Computed values

r²SCAN gives Ge5C7 in Cm, monoclinic (P = 6 GPa) a DOS near E_F (about ±0.4 eV) of 0.123 states/eV per atom.

DFT-LDA gives NbW3Se8 in Pmm2, orthorhombic (remark: doubtful) a DOS near E_F (about ±0.4 eV) of 0.271 states/eV per atom.

GGA-PBE predicts that CoPtNi2Si4 in P2_1/m, monoclinic (ε_biax = -0.8% in the (001) plane) has a DOS near E_F (about ±0.4 eV) of 0.309 states/eV per atom, an energy difference ΔE with respect to the unstrained lattice of 1.619 meV/atom and an avg. in-plane stress (+ = tension) of -2.515 GPa.

GGA-PBE gives MnCoNi2 in Pmmm, orthorhombic (-4.5% uniaxial strain parallel to [001]) a DOS near E_F (about ±0.4 eV) of 1.274 states/eV per atom, a largest local spin magnetic moment μ_spin of 2.981 μB, an energy difference ΔE with respect to the unstrained lattice of 21.05 meV/atom and a uniaxial stress (+ tensile, − compressive) of -14.06 GPa.

r²SCAN gives RuMn3S8 in R-3, rhombohedral a DOS near E_F (about ±0.4 eV) of 0.147 states/eV per atom, a spin polarisation of the electronic states near the Fermi level of -86.53 % and a largest local spin magnetic moment μ_spin of 1.214 μB.

vdW-DF predicts that WRe3S3Se5 in Pm, monoclinic has a DOS near E_F (about ±0.4 eV) of 0.442 states/eV per atom.

GGA-PBE predicts that AuTaO4 in P2/c, monoclinic has a DOS near E_F (about ±0.4 eV) of 0.357 states/eV per atom.

GGA-PBEsol predicts that YCo6Ge6 in P6/mmm, hexagonal has a DOS near E_F (about ±0.4 eV) of 0.720 states/eV per atom.

GFN1-xTB (tight binding) gives NbWMo2Se8 in Pmm2, orthorhombic ((010) in-plane biaxial strain of +3%, no out-of-plane cell relaxation) a DOS near E_F (about ±0.4 eV) of 0.333 states/eV per atom, an energy difference ΔE with respect to the unstrained lattice of 16.52 meV/atom and an avg. in-plane stress (+ = tension) of 4.232 GPa.

GGA-PBE predicts that Au in I4/mmm, tetragonal has a DOS near E_F (about ±0.4 eV) of 0.307 states/eV per atom, a G_H of 18.36 GPa, a VRH Young's modulus of 52.77 GPa, a C11 of 162.2 GPa, a C12 of 121.4 GPa and a C13 of 135.4 GPa. Measurements on Au (Fm-3m) find a Young's modulus of 79 GPa (annealed). Measurements on Au (fcc, Fm-3m) find a shear modulus of 28 GPa (polycrystal).

GGA-PBE predicts that GdCo4B4 in P4_2/nmc, tetragonal ([110] axis strained by +2.4%, remaining dimensions unchanged) has a DOS near E_F (about ±0.4 eV) of 0.639 states/eV per atom, a spin polarisation of the electronic states near the Fermi level of -0.55 %, a largest local spin magnetic moment μ_spin of 6.766 μB, an energy difference ΔE with respect to the unstrained lattice of 7.088 meV/atom and a uniaxial stress (+ tensile, − compressive) of 9.357 GPa.

GGA-PBE predicts that HfV5N6 in P-6m2, hexagonal (at the lattice parameters of HfNb5N6) has a DOS near E_F (about ±0.4 eV) of 0.543 states/eV per atom.